compound, symmetry, method, volume [Å³/atom]
rhombohedral CdZn3Se2Te2, R3m, HSE06 hybrid DFT, 27.5
trigonal CaMg2PBi, P3m1, HSE06 hybrid DFT, 25.6
orthorhombic ordered Sn0.75Si0.25O2, C222, r2SCAN meta-GGA, 12.2
tetragonal GaAl4As2Sb3, I-4m2, PET-OMat-S+D3(BJ) (machine-learned potential), 26.5
hexagonal YScPd, P-62m, PET-OMAD-S (machine-learned potential), 22.1
orthorhombic Ba3SrMg2S4Br4, Amm2, r2SCAN meta-GGA, 28.8
rhombohedral W3P2N, R32, GGA-PBEsol, 13.0
tetragonal SrHN, I4mm, PET-OMAD-S (machine-learned potential), 13.9
orthorhombic HfNi2Ru4Zn, Amm2, MACE-MPA-0 (machine-learned potential), 14.1
tetragonal Lu2Sc2Cu4O4Se3S, I4mm, r2SCAN meta-GGA, 15.1
monoclinic Ba4PI5, C2/m, HSE06 hybrid DFT, 49.0
monoclinic MgCdHf2Ti2O10, Cm, GGA-PBEsol, 12.7
cubic CaPtPdIn, F-43m, r2SCAN+SOC, 18.9
orthorhombic ZnCd7SeTe7, Pmm2, Stillinger-Weber (force field), 32.4
triclinic ordered Sn0.25Ge0.625Si0.125, P1, MACE-MPA-0 (machine-learned potential), 25.8
Rb2PdSSe, Cmc21, PET-MAD-S 1.6 (machine-learned potential), 28.8
hexagonal Ca3Ag3PSb2, P-62m, r2SCAN meta-GGA, 23.4
cubic YRuRhSn, F-43m, r2SCAN meta-GGA, 17.8
Pt3Bi4Te2, P31m, r2SCAN meta-GGA, 27.0
tetragonal Ga6Sn, P4/nbm, GGA-PBEsol, 19.4
cubic HfZr3N, Pm-3m, vdW-DF3-opt1, 18.4
hexagonal KLaCdF6, P-6, r2SCAN meta-GGA, 14.1
ScAu2Al, Fm-3m, r2SCAN meta-GGA, 17.6
La2Y4Sn3N2, I-4m2, SevenNet-0 (machine-learned potential), 26.8